Simulation summary

According to HSE, substitutional N on the O site (N_O) in anatase titanium dioxide in I41/amd, #141 (charge 0, spin 1/2, about C2v symmetry, nucleus: Ti with 5 O at 1.92 to 2.00 Å and 1 N at 2.07 Å, 2.07 Å from the atom with the most spin) (remark: this charge is never the stable one) has a smallest-magnitude principal value of the ⁴⁷Ti hyperfine tensor of 2.41 MHz, an intermediate-magnitude principal value of the ⁴⁷Ti hyperfine tensor of 3.45 MHz, a principal value of A(⁴⁷Ti) with the largest magnitude of 4.30 MHz and a core-polarization contribution to the ⁴⁷Ti isotropic hyperfine coupling of -0.23 MHz.
At the GGA-PBEsol level, the band of the twist of NH2 bonded to two Si (mixed with the Mo-N stretch of N bonded to Mo and Si; the higher in wavenumber of 2 such; one mode per cell) at the reacting site after the step N-MoF5* + NH3 → N-MoF4(NH2)* + HF (earlier: MoF6 binds at N-H and loses F as HF; one surface proton had also moved) on β-phase Si3N4 (0001) surface with areal densities of 6.0 NH2/nm² and 6.0 NH/nm² (1.5 nm² cell) (remark: such values missed their lab check in r2SCAN+rVV10; the product may have lower forms) shows a harmonic frequency ω of 1111 cm^-1.
According to RPBE at r²SCAN's lattice, a S-on-Zn antisite (S_Zn) in zinc-blende ZnS in F-43m, #216 (charge -1, C1 symmetry, local vibrational mode: the only one, mainly a stretch of S-S) (remark: may depend on the cell's size and k-points) has a harmonic frequency ω of 420 cm^-1.
At the rev-vdW-DF2//r²SCAN+rVV10 level, the removal of one surface atom as Al(g) on Al(110) surface carrying 17.8 adsorbed oxygen atoms per nm², with no termination before adsorption (0.90 nm² cell) (remark: not checked against measurements; a rebuilt layer, which a real surface needn't reach; an upper bound) shows a removal energy at the easiest site found, with any ligands taken from the surface of 3.63 eV.
At the r²SCAN level, an O atom (bonded to 3 In; 2.97 Å from the defect) at an O vacancy holding one H (charge +1; as H on metal; the missing O was bonded to 3 In and 1 Ga; nearest metals Ga at 1.8 Å, In at 2.4 Å, In at 2.5 Å, In at 2.5 Å and Ga at 3.6 Å) in amorphous InGaZnO_x (In/Ga/Zn molar ratio 2/1/2) (remark: not checked against measurements; a learned potential made the glass; without the cell's charged background, about 0.2 eV higher per unit of positive charge; with the core hole its sign may differ) shows an O 1s binding energy shift without final-state effects, relative to the O average in the defect-free film of -0.15 eV and an initial-state contribution to the O 1s binding energy shift, referenced to the same atom with no defect present of 0.31 eV.
According to HSE06-D3//r²SCAN+rVV10, H2S adsorbed on fluorinated bixbyite Y2O3(111), with 3.1 bridging F per nm² (coverage 0.52 per nm², reacted: split into SH (on Y) and H (on O), 1 S-H bond opened) (remark: not checked against measurements; other products may be lower) has a reactive adsorption energy E_ads vs. gas-phase adsorbate (more negative = stronger binding) of -2.06 eV.
According to GGA-PBEsol, diffusion of the Al interstitial or interstitialcy along the Σ13 (510)[001] symmetric tilt grain boundary in diamond-cubic Si (charge +1) (remark: not checked against measurements; no finite-size charge correction; not relaxed in its magnetic state) has a minimum migration barrier over directions, relative to the bulk value of 0.21 eV.
According to HSE06 ΔSCF on r²SCAN+rVV10 geometries, a C atom (bonded to H and 2 C; C-C 1.38 to 1.39 Å; one of 2 alike) of intact adsorbed pyridine on bare AlN(10-10) (coverage 1.08 per nm²) (remark: its lab check passed, but had no case like this; less sure, as electrons probably drifted into a level that the hole pulls down) has a C 1s binding energy (referenced to the vacuum level of the adsorbate-free surface, calibrated to one measured line) of 290.98 eV.
According to ωB97M-V/SMD//B3LYP-D4, the aqueous cleavage of the Si-H bond of SiH(SiH3)2-H (a cluster model of silicon) by F⁻ with NH4⁺ (3 further explicit waters, etchant at 1 mol/L, its parts already together, associative path) (remark: this method missed its lab check) has an electronic part (gas phase) of the Gibbs activation barrier at 25 °C of 30.7 kJ mol⁻¹, an implicit solvation term in ΔG‡ (25 °C) of 29.1 kJ mol⁻¹, a ZPE correction to the activation free energy at 25 °C of -5.9 kJ mol⁻¹, a thermal enthalpy correction to ΔG‡ (excluding ZPE) at 25 °C of 3.7 kJ mol⁻¹ and an entropic contribution (−TΔS‡) to the Gibbs free energy of activation at 25 °C of 42.9 kJ mol⁻¹.
At the HSE level, substitutional Cu on the Zr site (Cu_Zr) in monoclinic zirconia (charge +1, spin 1, about C1 symmetry, nucleus: Zr with 7 O at 2.07 to 2.19 Å, 4.46 Å from the atom with the most spin) (remark: hardly checked against measurements for such a metal; a lower, rearranged state exists; the isotropic part is numerically unsure by about 3 MHz; the isotropic part lacks core polarization) shows a smallest-magnitude principal value of the ⁹¹Zr hyperfine tensor of 6.72 MHz, a ⁹¹Zr hyperfine interaction tensor eigenvalue of second-largest magnitude of 7.29 MHz and a largest-magnitude principal value of the ⁹¹Zr hyperfine tensor of 7.64 MHz.
According to HSE06 on r²SCAN+rVV10 geometries, Ga/Ta co-doped orthorhombic Pbcn HfO2 with 12.5% Ga and 12.5% Ta on the cation sites (stress-free, one quasi-random Hf24Ga4Ta4O64 cell) (remark: not checked against measurements) has a computed energy band gap (counting any defect levels) of 5.35 eV.
At the r²SCAN+rVV10 level, the reaction phenol → OPh* + H* (by O-H scission) on Cu(111) (clean surface) (0.88 nm² cell) (remark: not checked against measurements) shows a reaction energy before product desorption, relative to the separated reactants of -1.12 eV.
At the optB88-vdW//rev-vdW-DF2 level, CH3C(CH3)CHC(CH3)CH3 on Ru(0001) (remark: the same calculation in rev-vdW-DF2 missed its lab check; some starts fell apart, so it may be short-lived) shows a formation energy ΔEf with respect to gaseous CH4 and H2 of 3.84 eV.
At the RPBE level, a silicon dangling bond back-bonded to one silicon and two germanium atoms near the interface of HfO2/SiO2 on Si0.75Ge0.25(001) biaxially strained to match silicon (0.6 Å into the Si0.75Ge0.25 from interface 4, the lower (001) face of Si0.75Ge0.25 against SiO2, total charge 0, reaction: Si-H + HF → Si-F + H2) (remark: one path at one site in one model; the products have a lower arrangement; not checked against measurements) shows a reverse barrier of 1.64 eV and a ΔE_rxn of -0.17 eV.
According to binary-encounter-Bethe (BEB) theory on Hartree-Fock orbitals with an ωB97M-V threshold, gaseous IrO(OH) (name: hydroxooxoiridium) (remark: not checked against measurements; Hartree-Fock's electronic state may differ from DFT's) has a total ionisation cross section σ_ion for 70 eV electrons of 7.79 Å², a total ionisation cross section σ_ion for 100 eV electrons of 7.90 Å², a total ionisation cross section σ_ion for 200 eV electrons of 6.72 Å², a total ionisation cross section σ_ion for 500 eV electrons of 4.19 Å² and a total ionisation cross section σ_ion for 1000 eV electrons of 2.60 Å².
According to optB88-vdW//rev-vdW-DF2, CH3CC adsorbed on Mo(111) (remark: the same calculation in rev-vdW-DF2 missed its lab check) has a formation energy ΔEf with respect to gaseous CH4 and H2 of 2.02 eV.
At the RPBE-D3//r²SCAN+rVV10 level, CH3F on amorphous HfO2 with 6.7 OH/nm² (coverage 0.84 per nm², intact) (remark: not checked against measurements; one small patch, and a learned potential made the glass) shows an adsorption energy (negative if bound) of -0.42 eV.
According to RPBE//rev-vdW-DF2, cyclo[C(CHC)CHCHCHCH] adsorbed on Rh(111) (remark: the same calculation in rev-vdW-DF2 missed its lab check) has a formation energy ΔEf with respect to gaseous CH4 and H2 of 8.70 eV.
According to PBEsol + defect scattering theory, interstitial H in Nb in Im-3m has a Δρ0/c in the dilute limit of 0.665 μΩ cm per at.%.
At the optB88-vdW//rev-vdW-DF2 level, CH2C(C)CH2/ε-TaN(10-11) (N-terminated surface) (remark: the same calculation in rev-vdW-DF2 missed its lab check) shows a formation energy ΔEf with respect to gaseous CH4 and H2 of 3.14 eV.
At the scalar-relativistic Hartree-Fock level, an isolated Ru⁰–Pt⁰ atom pair (lowest electronic state found, head-on collision, by centre-of-mass energy) (remark: not checked against measurements) shows a distance of closest approach at 300 eV of 0.965 Å, a distance of closest approach at 1000 eV of 0.734 Å and a distance of closest approach at 3000 eV of 0.539 Å.
According to DFT-LDA, (Al, F) co-substituted perovskite SrTiO3 (1 Al on Ti sites and 1 F on O sites per 4 formula units) (lowest arrangement found, stress-free, space group P4, pseudocubic axes a ≤ b ≤ c) (remark: not checked against measurements; omits the quantum motion that keeps real SrTiO3 non-polar; includes local shifts around the defects) has an average polar shift of Ti in the a direction of 0.000 Å, a b component of the average Ti polar displacement of 0.000 Å, a polar displacement parallel to c averaged over titanium sites of 0.085 Å and an ionic polarization calculated from formal charges of 8.3 μC cm⁻².
At the RPBE-D3//r²SCAN+rVV10 level, benzaldehyde adsorbed on amorphous Si2N2O with 1.7 NH2, 3.4 OH and 3.4 NH per nm² (coverage 0.85 per nm², intact) (remark: not checked against measurements; one small patch, and a learned potential made the glass; the surface is metastable, as it has a lower form) shows an adsorption energy (negative if bound) of -0.82 eV.
According to RPBE on r²SCAN+rVV10 geometries, Cd on free-standing graphene with an O_4 divacancy (O substituting rim carbons) (remark: the same calculation in r2SCAN+rVV10 missed its lab check) has an adsorption energy at the most stable site, relative to the isolated atom (positive = bound) of -0.17 eV, an ETS − E_free atom for penetration through the sheet of 3.08 eV, a relative energy of the deepest site (zero: adatom on pristine sheet) of 0.05 eV and a saddle-point energy for permeation through the sheet, relative to an adatom on the pristine sheet of 2.96 eV.
At the r²SCAN level, one Mo atom inserted into a silicon-rich a-SiN:H network containing 13% hydrogen (charge +2, Fermi level at mid-gap, mean over cells' lowest sites) (remark: not checked against measurements; the glass is a bond-switching model) shows a solution energy relative to bulk Mo of 3.72 eV and a solution energy relative to an isolated Mo atom of -1.89 eV.
According to r²SCAN, N on As's site next to a vacancy of As in zinc-blende GaAs in F-43m (in its lowest form at each charge) has a relaxation volume (charge state -1, electron reservoir at the VBM) of -51.9 Å^3, a ΔV_rel (q = -1, EF = EC) of -69.7 Å^3, a (dE_f/dε_∥)_min over orientations, (001) biaxial strain, tension positive, q = -1, EF = E_VBM of 171 meV/%, an upper bound over defect orientations of the formation energy change per unit tensile biaxial strain in the (001) plane, charge -1, Fermi level at VBM of 443 meV/%, a minimum ∂E_form/∂ε over orientations, uniaxial tension along [110] with lateral relaxation, charge state -1, Fermi level at Ev of 70 meV/% and a maximum strain derivative of the defect formation energy over orientations, uniaxial tension along [110], charge state -1, Fermi level at the VBM of 218 meV/%.
According to HSE06-D3(BJ)//r²SCAN+rVV10, the reaction Al(NMe2)* + 2 F* → Al vacancy + AlF2(NMe2)(g) at a top Al atom (originally bonded to 5 F) on AlF3 (amorphous) (1.39 nm² cell) (remark: not checked against measurements; one site of one small amorphous model) has a desorption energy of the volatile etch product of 3.88 eV.
At the rev-vdW-DF2 level, the surface step SiI3OC(CH3)(CHC(CH3)(O))* → SiI2OC(CH3)(CHC(CH3)(O))* + I* on the Si-terminated CoSi2(111) surface (remark: this method missed its lab check; a lower, chelated state may have been missed) shows a reaction barrier measured from the adsorbed reactant of 0.38 eV.
At the rev-vdW-DF2 level, the Si-terminated Mo3Si(110) slab with Ti substituted at one Si site 3.2 Å below the surface shows a height h of Ti above the top atoms of the bare surface of -3.18 Å, a shift of Ti from its lattice site of 0.06 Å, a minimum Ti–Mo interatomic distance of 2.67 Å, a net Bader charge of Ti of 1.06 e and a largest shift in a host atom's position of 0.10 Å.
According to r²SCAN + dilute-defect thermodynamics, the Li self-interstitial (Li_i) in Al3Li in Pm-3m, #221 (remark: not checked against measurements; a host atom left its site as it relaxed) has an effective defect formation energy in the stoichiometric compound at low temperature of 2.14 eV.
At the ωB97M-V/SMD//B3LYP-D4 with no outer waters level, aqueous [MoO2(C3H2O4)(OH)(H2O)]⁻ (distorted octahedral, singlet, ligand bound by 2 carboxyl O; ligand, in any protonation state: malonate) shows an E(HOMO) of -10.099 eV, an E(LUMO) (may correspond to a diffuse state) of -0.039 eV, an implicit-solvent free energy of solvation of -273.0 kJ mol⁻¹ and a dipole moment in the center-of-mass frame of 6.00 D.
According to r²SCAN+rVV10, monoclinic (P21/c) HfO2 with Si on 6.25% of the cation sites (clamped to the polar phase's (111) plane at -3% biaxial strain, in its own lowest orientation, one quasi-random Hf30Si2O64 cell) (remark: the monoclinic phase is strongly distorted) has a volume/cation of 33.48 Å^3 and a mean of the two in-plane normal stresses (positive in tension) of -5.4 GPa.